Crystal & Case & Functional & Density of states within about 0.2 eV of the Fermi level [states/eV per atom] \\
\hline
(110)-oriented Heusler ScPd₂Sn surface & d_slab = 6.9 Å & optB88-vdW & 0.476 \\